Computed values

tin indium oxide glass (Sn0.53In0.47O1.765)
functional: r2SCAN+rVV10
remark: a learned potential made the glass; this method failed its lab check; its conductivities tend to be low
Allen–Feldman (AF) thermal conductivity at T = 300 K: 0.809 W/m·K
thermal diffusivity D at T = 300 K: 0.329 mm²/s

aluminum-silicon-oxygen glass (25 at.% Al, 12.5 at.% Si and 62.5 at.% O), H interstitial
functional: DFT-HSE06
remark: this method missed its lab check; a learned potential made the glass; HSE06 spreads holes too much in silica
standard deviation of the site distribution of vertical levels for the 0 to -1 transition, referenced to the valence band top: 0.38 eV

Ga0.7Si0.3Ox glass
functional: r2SCAN+rVV10
remark: a learned potential made the glass
harmonic specific heat at 500 K: 0.670 J g⁻¹ K⁻¹
harmonic specific heat at 600 K: 0.701 J g⁻¹ K⁻¹

Mg0.35Al0.31Si0.18Y0.16Ox glass
functional: a learned potential
density: 3.264 g/cm3
number density of atoms: 80.733 atoms/nm³
average cation coordination number: 4.772